Calculated properties

With r2SCAN-D4/SMD//B3LYP-D4, we obtain for the aqueous Si-Si cleavage reaction between HF and the SiF3-SiH(SiH3)2 cluster model of silicon (associative attack at 1 molar etchant, with 3 more water molecules included explicitly) (remark: this method missed its lab check; B3LYP-D4 and ωB97M-V disagree, so the saddle may be misplaced; a lower path may exist) a Gibbs energy barrier at 25 °C (largest rise from the reactants or any minimum reached first) of 77.6 kJ/mol and a log10 of the Eyring rate per bond in s⁻¹ (25 °C, 1 mol/L of etchant) of -0.8.
With ωB97M-V/C-PCM//B3LYP-D4, we obtain for the aqueous oxidation of the Si-Ge bond of Si(OH)2-Ge on an edge of a ten-atom cage cut from silicon and capped with H, as on a (100) face, with Si elsewhere (a cluster model of SiGe) by H2O2 (stepwise oxidation mechanism, 3 additional explicit waters, etchant concentration 1 mol/L) (remark: this method missed its lab check; ωB97M-V's barriers for Ge and SiGe are far above those from measured etch rates) a Gibbs energy barrier at 25 °C (largest rise from the reactants or any minimum reached first) of 83.4 kJ/mol and a log10 of the Eyring rate per bond in s⁻¹ (25 °C, 1 mol/L of etchant) of -1.8.